monoclinic Al2CCe2Ru2 in C2/m, monoclinic was studied in DFT (PBEsol), where its calculated energy gap equals 0.0 eV.

MnNiSn4 in P4/mmm was studied in r2SCAN meta-GGA (remark: not the ground state), where its cell volume per atom equals 21 Å3/atom.

Within PET-MAD-S 1.6 (machine-learned potential), tetragonal silver tetrathiophosphate in I-42m, tetragonal (-3% biaxial strain in (001), no Poisson relaxation) is found to have an E_strain of 16.09 meV/atom and an average of the two in-plane principal stresses (tension taken as positive) of -4.214 GPa.

Within TASK, tetragonal Na2Se4SiZn in I-4, tetragonal (pressure: 2 GPa) is found to have a CBM effective mass of 1.50 mₑ.